Simulation summary

compound  space group  functional  atomic volume [Å³ per atom]
BiInLaSb  P21/m, no. 11  r2SCAN+rVV10  30.4
Ba7Cd2Hf4O21Zn4  Cmmm, no. 65  r²SCAN  15.9
COZr2  R-3m, no. 166  r²SCAN  12.7
AlAs2Li  P-421m, no. 113  r2SCANh  22.7
In2NiRh  Fm-3m, no. 225  r2SCAN+rVV10  15.7
wurtzite-derived N4WZn3  -  r²SCAN  12.2
CaZn3Sb8O16  P2  r2SCAN+rVV10  15.5
LaSiO  P-3m1  r²SCAN  20.1
BiLaS3  P21/c, no. 14  r²SCAN  27.6
Ba2MgO3  C2/c  r²SCAN  17.7
BaRe2O8  P-3  r²SCAN  20.3
Be2S5Zn3  Cm, no. 8  r²SCAN  17.4